When BaTe2O7 (C2/c) is calculated with r2SCAN, the net spin moment is 0.00 Bohr magnetons per atom. We ran r2SCAN on Ba3LaCuAs4 (Pm) and found that its net spin moment is 0.00 Bohr magnetons per atom. When CaCN2 (calcium cyanamide) (R-3m) is calculated with r2SCAN, the net spin moment is 0.00 Bohr magnetons per atom. When Cu2Ni3S4 (P-3m1) is calculated with r2SCAN+rVV10, the net spin moment is 0.00 Bohr magnetons per atom. When Cr2Si (Pnma) is calculated with r2SCAN+rVV10, the net spin moment is 0.01 Bohr magnetons per atom. We ran r2SCAN on BaMg2Te3 (Pmn21) and found that its net spin moment is 0.00 Bohr magnetons per atom. We ran r2SCAN+rVV10 on Ta3Sb4 (C2/m) and found that its net spin moment is 0.00 Bohr magnetons per atom. We ran r2SCAN+U on Na2Li2NiCo2W2O11 (C2) (remark: the magnetic order is undecided) and found that its net spin moment is 0.10 Bohr magnetons per atom.